{"compound": "bcc Mo Σ11 (332)[1-10] symmetric tilt grain boundary containing Rh", "system": "one solute per 0.93 nm² of GB, occupying the Mo site that is most compressed", "method": "r2SCAN", "remark": "this method missed its lab check", "solute binding energy relative to a substitutional site in bulk Mo, negative if bound [eV]": 0.09}